Calculated properties

Within r²SCAN, LuBa2Cu3O6 (P4/mmm) (+2.4% uniaxial strain along [001]) is found to have a mean transverse strain of -0.316 %. NbWTe4 (P-6m2) (-1% uniaxial strain along [1-100]) was studied in rev-vdW-DF2, where its mean transverse strain equals 0.283 %. ordered In0.75Ga0.25Se (P3m1) (+1.2% uniaxial strain along [1-100]) was studied in PBE+D3(BJ), where its mean transverse strain equals -0.297 %. Zn3In2S6 (P3m1) (+0.75% uniaxial strain along [1-100]) was studied in r2SCAN+D3(BJ), where its mean transverse strain equals -0.235 %. Ge2Si (P3m1) (+2% uniaxial strain along [11-20]) was studied in r²SCAN, where its mean transverse strain equals -0.336 %. ordered Cd0.2Zn0.8Te (I-4m2) (+0.5% uniaxial strain along [001]) was studied in LDA, where its mean transverse strain equals -0.184 %. Within r²SCAN, HfOsSi (P-62m) (+2.4% uniaxial strain along [11-20]) is found to have a mean transverse strain of -0.675 %. chalcopyrite CuAlS2 (I-42d) (-2% uniaxial strain along [001]) was studied in GGA-PBE, where its mean transverse strain equals 0.788 %.